DFT results

1. Ge2Si5C [P3m1]: DFT-r2SCAN lattice constant a 3.716 Å, lattice constant c 12.28 Å
2. NiWP [P31m]: DFT-r2SCAN lattice constant a 5.796 Å, lattice constant c 3.767 Å